With r2SCAN meta-GGA, we obtain for Ba₂Ti₆O₁₃ (C2/m) a formation energy of -3.36 eV/atom. With r2SCAN meta-GGA, we obtain for CdSn2As2 (R-3m) a formation energy of -0.08 eV/atom. Calculations on MgZnGa₂ (Pnma) with r2SCAN meta-GGA yield a formation energy of -0.09 eV/atom. Calculations on discandium carbide (P3̄m1) with r2SCAN+D4 yield a formation energy of -0.56 eV/atom. Calculations on In₈BiAs₇ (F4̄3m) with r2SCAN meta-GGA yield a formation energy of -0.33 eV/atom. With r2SCAN meta-GGA, we obtain for TiVN (P4/nmm) a formation energy of -1.35 eV/atom. With rev-vdW-DF2, we obtain for Ag₂TeS₃ (Cc) a formation energy of -0.05 eV/atom. Calculations on barium zincate (P3₁21) with HSEsol yield a formation energy of -2.19 eV/atom. Calculations on NiNb₃Se₆ (P6₃22) with r2SCAN meta-GGA yield a formation energy of -0.93 eV/atom. Calculations on HgSnS₃ (P2₁/m) with HSE06+D3 yield a formation energy of -0.37 eV/atom. With DFT (PBEsol), we obtain for Zr₄TaC₄ (I4/m) a formation energy of -0.81 eV/atom. With r2SCAN meta-GGA, we obtain for barylite-1O (BaBe₂Si₂O₇) a formation energy of -3.15 eV/atom. With r2SCAN meta-GGA, we obtain for ScIrAl (Pnma) (spin polarization neglected) a formation energy of -1.04 eV/atom. With r2SCAN+rVV10, we obtain for half-Heusler ScPtBi a formation energy of -1.05 eV/atom. With r2SCAN+rVV10, we obtain for Er₃AlC₃ (Pmma) a formation energy of -0.56 eV/atom. Calculations on CuSc₅S₈ (F4̄3m) with r2SCAN meta-GGA yield a formation energy of -1.96 eV/atom. Calculations on Sc₆MgNi₂ (Immm) with r2SCAN meta-GGA yield a formation energy of -0.21 eV/atom. Calculations on VW7 (P4/mmm) with r2SCAN meta-GGA yield a formation energy of -0.06 eV/atom. Calculations on Zr₄RhSi (I422) with r2SCAN meta-GGA yield a formation energy of -0.68 eV/atom. With r2SCAN meta-GGA, we obtain for La₃Ag₂Zn₂Si₄ (Immm) a formation energy of -0.61 eV/atom. Calculations on BaMn₂CmO₆ (P4/mmm) with r2SCAN+U yield a formation energy of -2.68 eV/atom. Calculations on Sc₃VO (P4/mmm) with r2SCAN meta-GGA yield a formation energy of -1.22 eV/atom. Calculations on ScIn₃S₆ (R3) with r2SCAN meta-GGA yield a formation energy of -1.09 eV/atom. Calculations on AlHf3N4 (Pm-3m) with r2SCAN meta-GGA yield a formation energy of -1.55 eV/atom. With r2SCAN+U, we obtain for GaCrF₆ (R3̄) a formation energy of -2.98 eV/atom. With r2SCAN meta-GGA, we obtain for InSbO4 (P2/c) a formation energy of -1.71 eV/atom. Calculations on Dy₂PdCu (P2₁/m) with r2SCAN meta-GGA yield a formation energy of -0.63 eV/atom. With HSE06 hybrid DFT, we obtain for Tm₂MoO₆ (C2/c) a formation energy of -3.04 eV/atom. With r2SCAN meta-GGA, we obtain for SrAl₂O(BO₃)₂ (R3̄c) a formation energy of -3.06 eV/atom. Calculations on Fe₃Zn₅ (P4/mmm) with r2SCAN meta-GGA yield a formation energy of 0.04 eV/atom. Calculations on RbLiZnO₂ (I4̄m2) with r2SCAN+rVV10 yield a formation energy of -1.72 eV/atom. With r2SCAN+U, we obtain for SrNb₂V₂O₁₁ (Cm) a formation energy of -2.84 eV/atom.